DFT results

| Formula | Symmetry | System | Functional | Result |
|---|---|---|---|---|
| Zr5SnSb2 | I4/mcm | 119Sn Mössbauer spectrum | r²SCAN | isomer shift against CaSnO3 or SnO2 (Sn) 1.65 mm/s; quadrupole splitting (Sn) -1.19 mm/s; field gradient Vzz (Sn) 14.4 ×10²¹ V/m²; field gradient's asymmetry (Sn) 0.00 |
| tetragonal InNi2La2 | P4/mbm | - | r²SCAN | mean Bader charge (La) 1.26 e; mean Bader charge (Ni) -0.94 e; mean Bader charge (In) -0.64 e |